Calculated properties

Si(100)(2×1) with two F atoms per dimer (one on each Si), etch step (*Si)2(*SiF)SiF + CF2(g) → (*Si)(*SiF)SiF-CF2-*Si (CF2 inserting into the Si-Si back bond), cell area 1.18 nm² by HSE06-D3(BJ)//r²SCAN+rVV10 with a ωB97M-V cluster correction (remark: r2SCAN+rVV10 missed its lab check on barriers; a barrierless path may exist; a lower path may exist) → E_act (adsorbed reactants → TS) 0.66 eV, TS energy relative to isolated reactants 0.41 eV, Ea (reverse) 2.02 eV, effective barrier (largest energy rise from an earlier to a later state along the pathway) 0.66 eV
α-cristobalite SiO2(101) surface with 4.9 single silanol groups/nm², reaction B-O-H* + Sn(NMe2)4 → B-O-Sn(NMe2)3* + HNMe2 (next cycle's ligand exchange; following O-H* + BCl3 → O-BCl2* + HCl and then O-BCl2* + H2O → O-BCl(OH)* + HCl and then O-BCl(OH)* + H2O → O-B(OH)2* + HCl; the grafted B is bonded to one O of the surface), cell area 1.63 nm² by HSE06-D3(BJ)//r²SCAN+rVV10 (remark: r2SCAN+rVV10 missed its lab check on barriers; a lower path may exist) → E_act (adsorbed reactants → TS) 0.42 eV, TS energy relative to isolated reactants -1.04 eV, backward activation energy from the adsorbed product complex 1.12 eV, overall activation energy (maximum energy increase from any state to any later state, including desorption) 1.46 eV